Simulation summary

r2SCAN gives orthorhombic La2Th2S7 (Imm2, #44) an energy separation between the two highest valence bands of 0.05 eV.
r2SCAN gives orthorhombic PbIn2O5 (Cmcm, #63) an energy separation between the two highest valence bands of 0.15 eV.
r2SCAN gives Ca5SnS6 (C2/m) an energy separation between the two highest valence bands of 1.11 eV.
r2SCAN predicts that KNa2Cl3 (P-3m1) has an energy separation between the two highest valence bands of 0.00 eV.
r2SCAN predicts that monoclinic TlP3O9 (Cc, #9) has an energy separation between the two highest valence bands of 0.00 eV.
r²SCAN+rVV10 predicts that Cs2ThCl6 (P-3m1) has an energy separation between the two highest valence bands of 0.00 eV.
r2SCAN predicts that monoclinic K3SiH7 (C2/m, #12) has an energy separation between the two highest valence bands of 0.67 eV.
r²SCAN+rVV10 gives rhombohedral Ca3BN2I3 (R32, #155) an energy separation between the two highest valence bands of 0.00 eV.